Computed values

* CBiO3 in R-3m, sheet, 2 layers: r2SCAN+D3(BJ) cleavage energy E_cl 0.42 J/m2
* MoGe2O6 in C2/c, (001) surface, slab thickness = 10.6 Å: r2SCAN mean NN distance 1.746 Å, separation of the film's two opposite outermost atomic planes 10.14 Å, minimum distance between any two atoms 1.699 Å